DFT results

Formula & Space group & Method & Field gradient Vzz (Zr) [×10²¹ V/m²] & Field gradient's asymmetry (Zr) & Quadrupole coupling size (Zr) [MHz] & Highest NQR line (Zr) [MHz] & Field gradient Vzz (Ti) [×10²¹ V/m²] & Field gradient's asymmetry (Ti) \\
\hline
ZrTiRh2 & P4/mmm & DFT (r2SCAN) & -7.15 & 0.00 & 30.4 & 9.12 & 0.98 & 0.00 \\